Computed values

| formula | case | theory | remark | result |
|---|---|---|---|---|
| bare W(110) surface | reaction Hf(MeCp)2Me(OMe) → Hf(MeCp)2(OMe)* + Me* (Hf(MeCp)2Me(OMe) = methoxo(methyl)bis(methylcyclopentadienyl)hafnium) at a full inhibitor layer of bis(dimethylamino)dimethylsilane (bound by SiMe2(NMe2)2 → SiC4H12N* + C2H6N*; 1.3 per nm²), slab cell with a surface area of 1.48 nm² | r²SCAN+rVV10 | not checked against measurements; an unconfirmed saddle; the inhibitors move aside, over an unknown barrier | energy of the transition state with respect to the separated reactants 1.37 eV; activation energy E_a referenced to the adsorbed state 2.16 eV; shift of the transition-state energy by the inhibitor, inhibited less uninhibited surface, each at its best site 4.45 eV |
| amorphous SiO2 film surface with an areal OH density of 4.1/nm² | reaction [C2H3O2]* + HfI4 → I* + [C2H3O2]HfI3 at a full inhibitor layer of acetic acid (bound by AcOH + OH* → C2H3O2* + H2O; 3.4 per nm²), less one molecule per cell,, slab cell with a surface area of 1.45 nm² | optB88-vdW//r²SCAN+rVV10 | not checked against measurements; one patch of a glass that a learned potential made; the slab has a lower form | energy of the transition state with respect to the separated reactants 0.26 eV; activation energy E_a referenced to the adsorbed state 1.63 eV; ΔE, separated reactants → separated products 0.31 eV |